InGaZnO4 (amorphous, low density, 5.53 g/cm³), O atom (bonded to 1 In, 1 Ga and 1 Zn; 2.90 Å from the defect) at an O vacancy holding one H (charge +1; as H on metal; the missing O was bonded to 2 In, 1 Ga and 1 Zn; nearest metals Ga at 1.7 Å, Zn at 2.0 Å, In at 2.6 Å, In at 2.9 Å and Ga at 3.2 Å) by r2SCAN (remark: such values missed their lab check; a learned potential made the glass) -> electric quadrupole coupling constant C_Q of the O-17 nucleus 5.68 MHz, asymmetry parameter of the nuclear quadrupole interaction 0.35